{"formula": "Al2 Ge1 Mg1 N4", "sg": "I4̄2m, no. 121", "xc": "r2SCAN", "elastic tensor component C11 [GPa]": 280, "elastic tensor component C12 [GPa]": 133, "elastic tensor component C13 [GPa]": 154, "elastic tensor component C33 [GPa]": 253, "elastic tensor component C44 [GPa]": 169, "elastic tensor component C66 [GPa]": 153}
{"formula": "Au1 Hf4 In1", "sg": "P4/mmm, no. 123", "xc": "r2SCAN", "elastic tensor component C11 [GPa]": 214, "elastic tensor component C12 [GPa]": 39.7, "elastic tensor component C13 [GPa]": 96.4, "elastic tensor component C33 [GPa]": 157, "elastic tensor component C44 [GPa]": 80.9, "elastic tensor component C66 [GPa]": 42.2}
{"formula": "C10H14", "sg": "P21/c", "xc": "r2SCAN+rVV10", "elastic tensor component C11 [GPa]": 12.9, "elastic tensor component C12 [GPa]": 8.2, "elastic tensor component C13 [GPa]": 6.0, "elastic tensor component C22 [GPa]": 11.3, "elastic tensor component C23 [GPa]": 6.4, "elastic tensor component C33 [GPa]": 13.3}
{"formula": "BaAg2AuZn", "sg": "Imm2", "xc": "r2SCAN", "elastic tensor component C11 [GPa]": 73.7, "elastic tensor component C12 [GPa]": 37.9, "elastic tensor component C13 [GPa]": 57.3, "elastic tensor component C22 [GPa]": 71.0, "elastic tensor component C23 [GPa]": 57.5, "elastic tensor component C33 [GPa]": 73.0}